Calculated properties

Task: estimate the HSE06 result for Tc substituting for Ga in GaP (lowest-energy structure taken separately for each charge) (remark: not checked against measurements).
Answer: ΔE$_f$ (q = 0) at a hydrostatic volume change ΔV/V$_0$ = -1.5% -22 meV, ΔE$_f$ (q = 0) at a hydrostatic volume change ΔV/V$_0$ = +1.5% 22 meV, ΔE$_f$ at -2% biaxial strain in the (001) plane, lowest-energy defect orientation, q = 0 -36 meV, ΔE$_f$ at +2% biaxial strain in the (001) plane, lowest-energy defect orientation, q = 0 33 meV, change in defect formation energy at -1% strain under uniaxial stress along [110] for charge state 0, most favorable orientation -9 meV and change in defect formation energy at +1% strain under uniaxial stress along [110] for charge state 0, most favorable orientation 8 meV